DFT results

| Crystal | Space group | Functional | Formation energy from the elements [eV atom⁻¹] |
|---|---|---|---|
| AuCu3Sr2As4 | P-4m2 | DFT-r2SCAN | -0.59 |
| CeLaNa2F8 | I-4m2 | r2SCAN+U | -3.97 |